Computed values

neutral complex [Cu(CH3S)(H2O)2] in water, T-shaped, singlet, ligand bound by 1 thiol S; ligand, in any protonation state: methanethiolate
functional: B3LYP-D4/C-PCM with 12 explicit outer waters
mean bond length from Cu to the ligand's thiol S: 2.201 Å
Cu–water bond distance (avg.): 2.132 Å
hydrogen-bond number NHB (donor: solute, acceptor: outer waters): 4
number of HOH···solute hydrogen bonds from the outer waters: 4